crystal & space group & case & theory & result \\
\hline
Y8CGe3Te4 & R-3m, rhombohedral & As_Ge, 1 in 6 & HSE06 hybrid DFT & computed gap between filled and empty levels 0.000 eV \\
(100)-oriented Pt7Ag5 surface & P2/m, monoclinic & 11.9 Å film & HSE06 hybrid DFT & work function 5.16 eV \\